{"compound": "MgO (magnesium oxide)", "system": "chromium dopant on a magnesium site, spin state with total moment 2 μB for defect charge +2 and 3 μB for defect charge +1", "method": "HISS", "ΔQ (+2/+1) [amu^½ Å]": 1.16, "largest atom displacement on changing charge state, +2/+1 [Å]": 0.11}